{"formula": "fluorinated (111) surface of cubic bixbyite In2O3, 3.4 F atoms/nm²", "case": "ligand transfer F* + Hacac → acac* + HF, which hands acac to a top In atom (originally bonded to 3 O and 3 F), 1.78 nm² cell", "xc": "rev-vdW-DF2//r²SCAN+rVV10", "remark": "not checked against measurements", "E(most strongly bound state found) − E(separated reactants) [eV]": -1.08}
{"formula": "(10-10) surface of fluorinated wurtzite-type ZnO, 11.9 F atoms/nm²", "case": "ligand transfer F* + HCl → Cl* + HF, which hands Cl to a top Zn atom (originally bonded to 4 F and 1 O), 1.34 nm² cell", "xc": "HSE06-D3(BJ)//r²SCAN+rVV10", "remark": "not checked against measurements; the surface is metastable, as it has a lower form", "E(most strongly bound state found) − E(separated reactants) [eV]": -1.05, "energy change from the most tightly bound state found to the separated products [eV]": 0.40}
{"formula": "(110)-oriented NiF2 surface", "case": "ligand transfer F* + AlCl(CH3)2 → Cl* + AlF(CH3)2, which hands Cl to a top Ni atom (originally bonded to 5 F), 1.20 nm² cell", "xc": "rev-vdW-DF2//r²SCAN+rVV10", "remark": "not checked against measurements", "E(most strongly bound state found) − E(separated reactants) [eV]": -2.61}
{"formula": "amorphous-phase ZrF4", "case": "ligand transfer F* + AlCl(CH3)2 → Cl* + AlF(CH3)2, which hands Cl to a top Zr atom (originally bonded to 6 F), 1.39 nm² cell", "xc": "HSE06-D3(BJ)//r²SCAN+rVV10", "remark": "not checked against measurements; one site of one small amorphous model", "E(most strongly bound state found) − E(separated reactants) [eV]": -1.76, "energy change from the most tightly bound state found to the separated products [eV]": 1.79}
{"formula": "α-AlF3(01-12) at its fivefold site", "case": "ligand transfer F* + BCl3 → Cl* + BFCl2, which hands Cl to a top Al atom (originally bonded to 5 F; already with 1 Cl in place of as many F), 1.92 nm² cell", "xc": "RPBE//r²SCAN+rVV10", "remark": "not checked against measurements", "E(most strongly bound state found) − E(separated reactants) [eV]": -0.11}
{"formula": "fluorinated (-111)-oriented slab of monoclinic HfO2 with 18.3 × 10¹⁴ fluorine atoms per cm²", "case": "ligand transfer F* + AlCl(CH3)2 → Cl* + AlF(CH3)2, which hands Cl to a top Hf atom (originally bonded to 5 F and 3 O), 1.31 nm² cell", "xc": "RPBE//r²SCAN+rVV10", "remark": "not checked against measurements; the starting site has a lower form; the surface is metastable, as it has a lower form", "E(most strongly bound state found) − E(separated reactants) [eV]": -0.13}
{"formula": "(110)-oriented ZnF2 surface", "case": "ligand transfer F* + SiCl4 → Cl* + SiFCl3, which hands Cl to a top Zn atom (originally bonded to 5 F), 1.65 nm² cell", "xc": "rev-vdW-DF2//r²SCAN+rVV10", "remark": "not checked against measurements", "E(most strongly bound state found) − E(separated reactants) [eV]": -1.36, "energy change from the most tightly bound state found to the separated products [eV]": 0.59}
{"formula": "sixfold-coordinated site on ScF3(100)", "case": "ligand transfer F* + SiCl4 → Cl* + SiFCl3, which hands Cl to a top Sc atom (originally bonded to 6 F), 1.62 nm² cell", "xc": "RPBE//r²SCAN+rVV10", "remark": "not checked against measurements", "E(most strongly bound state found) − E(separated reactants) [eV]": -0.18, "energy change from the most tightly bound state found to the separated products [eV]": 0.04}